Formula & System & Method & Remark & Result \\
\hline
H-passivated 2×1 Si(100) surface with each dimer atom capped by a single H & one impact of a neutral 25 eV He atom, incident along the normal, on a line that passes 1.92 Å from Si 1.2 Å below the top and 0.14 Å from Si 2.5 Å below the top, slab at 0 K, depths below the host's highest atom, negative above it & r2SCAN molecular dynamics & the pseudopotentials make the closest collision's repulsion too low; one trajectory, not a mean & gain in potential energy (at 76.1 fs) 8.40 eV \\
clean W(100) surface & one impact of a neutral 25 eV He atom, incident along the normal, on a line that passes 1.19 Å from W at the top and 1.11 Å from W 1.5 Å below the top, slab at 0 K, depths below the host's highest atom, negative above it & r2SCAN molecular dynamics & one trajectory, not a mean & gain in potential energy (at 12.4 fs) 11.45 eV; gain in potential energy (at 13.8 fs) 20.14 eV; gain in potential energy (at 20.1 fs) 6.57 eV; gain in potential energy (at 26.4 fs) 1.68 eV; gain in potential energy (at 30.4 fs) 0.83 eV; gain in potential energy (at 36.2 fs) 0.65 eV \\
clean Pt(111) surface & one impact of a neutral 14.3 eV Xe atom, incident at 45° from the normal, on a line that passes 1.08 Å from Pt at the top and 1.87 Å from Pt at the top, slab at 0 K, depths below the host's highest atom, negative above it & r2SCAN molecular dynamics & one trajectory, not a mean & gain in potential energy (at 1.3 fs) -0.07 eV; gain in potential energy (at 16.5 fs) -0.11 eV; gain in potential energy (at 30.6 fs) -0.11 eV; gain in potential energy (at 44.8 fs) 0.02 eV; gain in potential energy (at 59 fs) 0.66 eV; gain in potential energy (at 73.9 fs) 2.26 eV \\